Calculated properties

the reaction Ru(dmbd)(CO)3* + O* → Ru(CO)3* + CH3C(CH2)C(CH3)CH2O* on Ru(10-15) precovered with 5.9 O per nm² (1.69 nm² cell, dmbd: 2,3-dimethylbutadiene) was studied in r²SCAN+rVV10//rev-vdW-DF2 (remark: the same calculation in rev-vdW-DF2 missed its lab check on clean surfaces' barriers; the layer rearranges into a higher form than its reference, and a lower one may exist; the search may have missed a lower arrangement of the layer; only an estimate, as no saddle converged), where its Ea relative to separately adsorbed reactants equals 2.45 eV.
the reaction Rh(cod)(Cp)* + H* → Rh(cod)* + CpH* on Rh(111) precovered with 10.2 H per nm² (1.57 nm² cell, cod: 1,5-cyclooctadiene) was studied in optB88-vdW//rev-vdW-DF2 (remark: the same calculation in rev-vdW-DF2 missed its lab check on clean surfaces' barriers; a lower path may have been missed; only an estimate, as no saddle converged), where its Ea relative to separately adsorbed reactants equals 0.86 eV.
the reaction Mo(CH2CHCH2)Cp(CO)2* + O* → Mo(CH2CHCH2)(CO)2* + cyclo[CH(O)CHCHCHCH]* on Mo(111) was studied in rev-vdW-DF2 (remark: this method missed its lab check; the barrier may be far too high, as the path may not begin at the reactant's lowest pose; only an estimate, as no saddle converged), where its Ea relative to separately adsorbed reactants equals 1.95 eV.